compound, symmetry, system, observed, method, remark, surface energy σ [J m⁻²]
Ba5SnS6, C2/m, "(010) surface, 13.3 Å film", -, LDA, doubtful: it includes the strain energy of another functional's geometry, 0.70
tetragonal PdLaSb2(100), P4/nmm, 4.5-Å-thick slab, -, PBEsol, -, 0.86
orthorhombic InAu(001), Cmcm, 12.8-Å-thick slab, -, HSE06, doubtful: it includes the strain energy of another functional's geometry, 0.78
Ti3Mo2Pt, P4/mmm, "(110) surface, 8.9 Å film", -, EAM (force field), -, 1.72
FeAl5, Pmma, "(001) surface, 13.9 Å film", -, OFR2, doubtful: it includes the strain energy of another functional's geometry, 1.34
α-Ti(10-11), P6_3/mmc, 19.8-Å-thick slab, Ti (P63/mmc): mean surface energy 1.7 J/m², HSE06, doubtful: it includes the strain energy of another functional's geometry, 2.20
orthorhombic AlGa4La(110), Cmcm, 12.9-Å-thick slab, -, LDA, doubtful: it includes the strain energy of another functional's geometry, 0.84
tetragonal Rh2LaP2(100), P4/nmm, 8.3-Å-thick slab, -, SevenNet-l3i5 (machine-learned potential), -, 0.95
hexagonal Hg3Y(0001), P6_3/mmc, 9.7-Å-thick slab, -, PBEsol, -, 0.84
rhombohedral BiKTe2(10-10), R-3m, 6.5-Å-thick slab, -, PBEsol, -, 0.53
rhombohedral Rh4FeSi2(0001), R-3m, 6.6-Å-thick slab, -, r2SCAN, doubtful: it includes the strain energy of another functional's geometry, 1.86
orthorhombic Pb2SSe(100), Fmmm, 10.6-Å-thick slab, -, PET-MAD-S 1.6 (machine-learned potential), -, 0.51
K2HOBr, P21/m, "(010) surface, 8.4 Å film", -, MACE-MPA-0 (machine-learned potential), -, 0.25
orthorhombic RuB2(100), -, 5.7-Å-thick slab, -, r2SCAN, -, 2.65
rhombohedral MoNbHf2C4(11-20), R3m, 6.4-Å-thick slab, -, AM05, doubtful: it includes the strain energy of another functional's geometry, 3.32
TiNb7, I4/mmm, "(100) surface, 6.9 Å film", -, PBEsol, -, 2.26
orthorhombic Ga5Cu2Ba(010), Immm, 10.6-Å-thick slab, -, r2SCAN, -, 0.92
orthorhombic MoSi2(001), Pnma, 8.4-Å-thick slab, -, r2SCAN+SOC, -, 2.76
rhombohedral Al6NiCo(11-20), R3m, 5.5-Å-thick slab, -, r2SCAN, -, 1.23
monoclinic Zn2PbCs2S4(010), C2/m, 8.1-Å-thick slab, -, HSE03+SOC, doubtful: it includes the strain energy of another functional's geometry, 0.25
KVCl6, F-43m, "(110) surface, 17.0 Å film", -, PET-OMat-S (machine-learned potential), -, 0.01
ferberite (WFeO4), -, "(001) face, 4.9-Å-thick slab", -, r2SCAN, -, 0.86
W7Ag, Cmmm, "(100) surface, 7.9 Å film", -, rev-vdW-DF2, doubtful: it includes the strain energy of another functional's geometry, 3.63
PtPd4Cu4, I4/mmm, "(100) surface, 8.0 Å film", -, PET-OMat-S (machine-learned potential), -, 1.53